Calculated properties

YPtAl2 [Cmcm] | r2SCAN | average QTAIM charge of Y 1.67 e | average QTAIM charge of Pt -4.01 e | average QTAIM charge of Al 1.17 e
Na2PuZrTe4 [P2/m] | r²SCAN+rVV10 | size of the spin moment per plutonium atom with spin-orbit interaction included 4.85 Bohr magnetons | size of the spin moment per zirconium atom with spin-orbit interaction included 0.51 Bohr magnetons